DFT results

According to DFT-LDA, Se substituting for N in Zr2InN in P63/mmc (1 in 8) has a density of states within about 0.4 eV of the Fermi level of 0.448 states/eV per atom.